Computed values

Task: estimate the r2SCAN+U result for LiCrSiO4 [Cmcm].
Answer: largest atomic magnetic moment 2.42 μB, J_s 0.00 T and FM stabilisation energy against the most favourable competing order -13 meV per magnetic atom

Task: estimate the r2SCAN+rVV10 result for Nb6I13F [Cmc21].
Answer: volume 34.5 Å3/atom

Q: What does r2SCAN give for Sr₂AgSF₃ [P4/nmm, No. 129]?
A: The total magnetic moment per atom is 0.00 μ_B/atom.

Q: What does r2SCAN give for NaOH·H₂O [Pbca, No. 61]?
A: The total magnetic moment per atom is 0.00 μ_B/atom.